Calculated properties

Crystal & Symmetry & System & Theory & Remark & Heat of formation [eV per atom] & experiment \\
\hline
InGaS$_3$ & R3c & - & SCAN & doubtful: it includes the strain energy of another functional's geometry & -0.63 & - \\
ordered Ge$_{0.5}$Si$_{0.5}$O$_2$ & Pmn2$_1$ & - & MACE-MPA-0 (machine-learned potential) & - & -2.26 & - \\
BeHgZnTe$_3$ & Cm & - & PET-OMAD-S (machine-learned potential) & - & -0.28 & - \\
W3S4Se2 & Cm & sheet, 1 layer & PBE+D3(BJ) & - & -0.71 & - \\
Cs6Cu2SO & P-3m1 & - & GGA-PBE & doubtful: it includes the strain energy of another functional's geometry & -0.38 & - \\
ScInAl$_2$O$_6$ & P$\bar{3}$m1 & - & GGA-PBEsol & - & -2.88 & - \\
brunogeierite (iron orthogermanate) & - & - & LDA & doubtful: it includes the strain energy of another functional's geometry & -1.50 & - \\
Cd$_{12}$Se$_9$Te$_2$S & Cm & - & GGA-PBE & - & -0.59 & - \\
La$_6$PbSn & P4/mmm & - & GGA-PBEsol & doubtful: it includes the strain energy of another functional's geometry & -0.46 & - \\
TiGe$_3$O$_8$ & Immm & - & MACE-MPA-0 (machine-learned potential) & - & -2.12 & - \\
RuNiAl$_2$ & P4/mmm & - & GGA-PBEsol & - & -0.69 & - \\
Cs$_2$PbSnIBr$_5$ & Pmmm & - & revPBE+D3(BJ) & - & -1.69 & - \\
Ga4AlPAs4 & Imm2 & - & r²SCAN & - & -0.51 & - \\
ordered Ba$_{0.5}$Sr$_{0.5}$NbO$_3$ & Fm$\bar{3}$m & - & SevenNet-l3i5 (machine-learned potential) & - & -2.76 & - \\
BaPb$_3$Ti$_4$O$_{12}$ & I4mm & - & MACE-MPA-0 (machine-learned potential) & - & -2.67 & - \\
Mg2ZnSi3N6 & P31m & - & GGA-PBEsol & doubtful: it includes the strain energy of another functional's geometry & -0.79 & - \\
SiGe$_2$N$_4$ & Imma & - & MS2 & doubtful: it includes the strain energy of another functional's geometry & -0.35 & - \\
MnCoSi & Pnma & - & revPBE & doubtful: it includes the strain energy of another functional's geometry & -0.33 & - \\
Ga10AlSbP12 & P1 & - & PET-OMAD-S (machine-learned potential) & - & -0.32 & - \\
HfZrGe2O8 & I-4 & - & GGA-PBEsol & doubtful: it includes the strain energy of another functional's geometry & -2.69 & - \\
RuRhAl$_2$ & P4/mmm & - & GGA-PBE & - & -0.86 & - \\
HfGeSi4N8 & R3m & - & LDA & - & -1.15 & - \\
Ti$_2$Nb$_2$C$_3$N & I4/mmm & - & GGA-PBEsol & - & -1.00 & - \\
W4Mo3N7 & P-6m2 & - & RPBE & doubtful: it includes the strain energy of another functional's geometry & -0.24 & - \\
Fe$_2$CoNiB$_4$ & Pm & - & GGA-PBE & doubtful: it includes the strain energy of another functional's geometry & -0.33 & - \\
ordered In$_{0.25}$Al$_{1.75}$NP & Cm & - & LDA & doubtful: it includes the strain energy of another functional's geometry & -0.85 & - \\
xenotime yttrium phosphate & I4$_1$/amd & - & GGA-PBE & doubtful: it includes the strain energy of another functional's geometry & -2.98 & - \\
CuClBr & Cm & - & PET-OMat-S (machine-learned potential) & doubtful: it includes the strain energy of another functional's geometry & -0.55 & - \\
La$_3$NbO$_7$ & Cmcm & - & r²SCAN & doubtful: it includes the strain energy of another functional's geometry & -3.58 & - \\
CsRbZrCl6 & F-43m & - & SCAN & doubtful: it includes the strain energy of another functional's geometry & -2.30 & - \\
ZnSiO3 & Cm & - & PBE+D3 & doubtful: it includes the strain energy of another functional's geometry & -2.04 & ZnSiO3 (phase not stated): formation enthalpy = -294.6 kcal/mol (298 K) \\
ZnCd5W2N8 & P1 & - & LDA & doubtful: it includes the strain energy of another functional's geometry & -0.41 & - \\